Computed values

At the HSE06 level, a neutral Y self-interstitial in rhombohedral Y₃AlO₆ (R-3, #148) (40-atom cell) shows a calculated largest energy gap near the Fermi level of 4.192 eV, a calculated E_gap (HOMO-LUMO) of 1.002 eV, a net spin magnetisation per cell of 1 Bohr magnetons and a maximum spin magnetic moment on a single atom of 0.077 Bohr magnetons.
According to HISS, the tetragonal SrMg₄ (001) surface (I4/m, #87) (10.6 Å film) has a calculated energy band gap of 0.0 eV.
At the r2SCAN level, hexagonal LaAg₃Zn₂ (P6₃/mmc, #194) shows a N(E) within ~0.4 eV of EF of 0.458 states/eV per atom.
According to PET-OMat-S (machine-learned potential), SrAg3Ga2 (C2/m) has an atomic volume of 22 Å^3/atom.
According to HSE06, tetragonal SmNi₂B₂C (I4/mmm, #139) has a magnetic moment per atom of 0.8 μB per atom.
At the SevenNet-0 (machine-learned potential) level, the (100) surface of Ni2HfGe2 (I4/mmm) (5.7 Å film) shows a surface energy σ of 1.5 J m-2.
At the HSE06 level, Ga substituting for As in monoclinic Y₄SbAsSe₂ (P2/m, #10) (1 in 4) shows a N(E) within ~0.4 eV of EF of 0.271 states/eV per atom.
According to r²SCAN+SOC, the orthorhombic NbMo₄ (010) surface (Fmmm, #69) (6.7 Å film) has a work function Φ of 4.7 eV.
According to Stillinger-Weber (force field), orthorhombic CdHg₂Te₃ (F222, #22) (remark: doubtful: it relaxed to a cell whose proportions differ from the given one's by over 8%) has an atomic volume of 28 Å^3/atom.
At the HSE06 level, a neutral S vacancy in NiTeS2 (R-3m) (28-atom cell) shows a N(E) within ~0.4 eV of EF of 0.359 states/eV per atom.
According to PBEsol, the (110) surface of TiVAl2 (P4/mmm) (3.8 Å film) has a N(E) within ~0.2 eV of EF of 0.810 states/eV per atom, a DOS spin polarization near EF of -35.17 % and a maximum spin magnetic moment on a single atom of 0.641 Bohr magnetons.
At the r2SCAN level, the tetragonal PdAuAl₄ (101) surface (P4/mmm, #123) (10.3 Å film) shows a N(E) within ~0.2 eV of EF of 0.365 states/eV per atom.